DFT results

PBE run on trigonal ordered Cd0.5Zn0.5O [P3m1, no. 156], -0.75% (0001) biaxial strain (remark: doubtful: so small a gap may close between the k-points) finished: theoretical energy gap = 0.03 eV
SCAN run on monoclinic WTa7 [P2/m, no. 10] finished: theoretical energy gap = 0.00 eV
HSE06@PBE run on InGaP2 [P3m1], +1.5% shear strain between [11-20] and [1-100] finished: theoretical energy gap = 1.35 eV [expt.: unstrained Ga0.5In0.5P (alloy, F-43m): band gap 1.98 eV]
rev-vdW-DF2 run on Sb2S3 [R-3m] finished: theoretical energy gap = 0.25 eV [expt.: Sb2S3 (orthorhombic): band gap 1.7 eV (0 K, approximate)]
r2SCAN run on Ti4NbN5 [C2/m], +1% uniaxial strain along [100] finished: theoretical energy gap = 0.00 eV
r2SCAN+rVV10 run on trigonal ZrSnSSe3 [P3m1, no. 156], -2.4% (0001) biaxial strain finished: theoretical energy gap = 0.59 eV
HSEsol run on trigonal ordered Sn0.125Si0.875C [P3m1, no. 156], -2.4% (0001) biaxial strain finished: theoretical energy gap = 1.27 eV
HSE06@PBE run on Al4PAs3 [Pmm2], +2% biaxial strain in the (001) plane finished: theoretical energy gap = 1.89 eV
PBE run on BaPbSn2O6 [P4/mmm] finished: theoretical energy gap = 0.86 eV
PBE run on cubic Co3InN [Pm-3m, no. 221], ferromagnetic finished: theoretical energy gap = 0.00 eV
PBEsol+D3(BJ) run on orthorhombic InB7N8 [Cmm2, no. 35] finished: theoretical energy gap = 2.60 eV
HSE06 run on monoclinic ScGaAl2N4 [Pm, no. 6], (010) biaxial strain, ε∥ = +4.5%, ε⊥ = 0 finished: theoretical energy gap = 3.78 eV
HSE06 run on orthorhombic CuBiO2 [Immm, no. 71], -0.75% (010) biaxial strain finished: theoretical energy gap = 1.65 eV
HSE06@PBE run on WHfSi2O8 [Imm2], -1% biaxial strain in the (001) plane finished: theoretical energy gap = 1.54 eV
HSE06@PBE run on orthorhombic HgZn3Se2Te2 [Pmm2, no. 25], +0.5% (001) biaxial strain finished: theoretical energy gap = 1.10 eV
PBEsol run on Ta2WRu [P4/mmm], +1.5% uniaxial strain along [110] finished: theoretical energy gap = 0.00 eV